Simulation summary

r2SCAN+rVV10 predicts that CdF2 (space group P-3m1, no. 164) has a density ρ of 5.99 g/cm³, an E_hull (compound itself excluded from the hull) of 140 meV/atom and a cohesive energy of the solid of 3.42 eV per atom. Experimentally, CdF2 (Fm-3m) has a density of 6.39 g/cm³ and a cohesive energy of 229.8 kcal/mol, or 3.322 eV per atom.
r2SCAN gives Li2Be(CO3)2 (space group P1, no. 1) a magnetic moment of 0.0 Bohr magnetons per atom.
PBE gives hP6-WB2 a density ρ of 11.83 g/cm³, an E_hull (compound itself excluded from the hull) of -39 meV/atom, a cohesive energy of the solid of 7.33 eV per atom and an electronic density of states at the Fermi level N(EF) of 0.11 per eV per atom. Experimentally, WB2 (hexagonal) has a density of 12.75 g/cm³.
r2SCAN+rVV10 gives K5Pb3As3 (space group Pnma, no. 62) a density ρ of 4.51 g/cm³, an E_hull (compound itself excluded from the hull) of -2 meV/atom and a cohesive energy of the solid of 2.59 eV per atom.
PBE predicts that Eu2PI (space group R-3m) has a density ρ of 6.06 g/cm³, an E_hull (compound itself excluded from the hull) of -52 meV/atom, a cohesive energy of the solid of 3.62 eV per atom and an electronic density of states at the Fermi level N(EF) of 0.62 per eV per atom.
r2SCAN gives RbCdBrCl2 (space group Imma, no. 74) a volume of 30 A^3/atom.
an independent-particle absorption spectrum (r2SCAN, shifted to HSE06's gap) predicts that MgSiF6 (space group R-3, no. 148) (gap: HSE06, wavelength: 157, thickness: 500) has a theoretical absorption onset relative to the band gap of 0.55 eV, a polarization anisotropy of the absorption onset of 0.01 eV, an optical absorption coefficient α at 157 nm of 0.00 per μm, a photovoltaic efficiency limit for an absorber thickness of 500 nm of 0.0 %, an optical constant n at 157 nm of 1.42 and a Δn at 157 nm of 0.001.
the filling of voids (the only filling that fitted) predicts that Cs2CoS3 (space group C2/m, no. 12) (element: Cs) has a cesium uptake in atoms per formula unit of 0.5.
r2SCANh predicts that Sr5Lu8O17 (space group C2/m, no. 12) has a theoretical energy gap of 4.4 eV.
r2SCAN gives CeAl8 (space group I4/mmm, no. 139) a magnetic moment of 0.0 Bohr magnetons per atom.
r2SCAN predicts that Ni6Fe3Ge3O16 (space group C2) has a theoretical direct gap Eg^dir of 0.67 eV.
PBE gives CeCoZn (space group P-62m, no. 189) a magnetic moment of 0.0 Bohr magnetons per atom.
PBE predicts that Ac4Pd5Bi (space group R-3m, no. 166) has a ΔEf of -0.7 eV per atom.
r2SCAN+rVV10 predicts that K2PuCl6 (space group C2/m, no. 12) has a ΔEf of -2.3 eV per atom.
r2SCAN+rVV10 gives Cu2GaSe2I (space group Cmc21) a volume of 23 A^3/atom.
r2SCAN0 predicts that NaTl2ScF6 (space group Fm-3m, no. 225) has a volume of 16 A^3/atom.
r2SCAN predicts that LaFeReO6 (space group P1, no. 1) has a theoretical energy gap of 0.0 eV.
r2SCAN+D4 predicts that SbSeOF7 (space group P1, no. 1) has a magnetic moment of 0.0 Bohr magnetons per atom.
PBE gives LaIr3B2 (space group P6/mmm, no. 191) a bulk elastic modulus of 233 GPa.
r2SCAN+U+rVV10 gives Cs2MnTiBr6 (space group P4/mmm, no. 123) a volume of 31 A^3/atom.
r2SCAN predicts that BaCu2Te2 (space group I4/mmm, no. 139) (no spin) has a volume of 26 A^3/atom.
PBE predicts that ZrCo2Be (space group Fm-3m) has a density ρ of 7.21 g/cm³, an E_hull (compound itself excluded from the hull) of 84 meV/atom, a cohesive energy of the solid of 5.23 eV per atom and an electronic density of states at the Fermi level N(EF) of 0.28 per eV per atom.
r2SCAN predicts that Pd2PbBi (space group Cm, no. 8) has a density ρ of 12.33 g/cm³, an E_hull (compound itself excluded from the hull) of 15 meV/atom, a cohesive energy of the solid of 3.60 eV per atom and an electronic density of states at the Fermi level N(EF) of 0.34 per eV per atom.
r2SCAN predicts that Li2RhPb (space group F-43m) has a density ρ of 8.33 g/cm³, an E_hull (compound itself excluded from the hull) of -8 meV/atom, a cohesive energy of the solid of 3.19 eV per atom and an electronic density of states at the Fermi level N(EF) of 0.46 per eV per atom.